DFT results

DFT (LDA) gives PtNiSi2 (110) [P4mm, tetragonal] (4.6 Å thin film) a density of states within about 0.2 eV of the Fermi energy of 0.241 states/eV per atom.
DFT-PBE gives the (001) surface plane of tellurium (Te) [Pm-3m, cubic] (6.4 Å thin film) a density of states within about 0.2 eV of the Fermi energy of 0.785 states/eV per atom.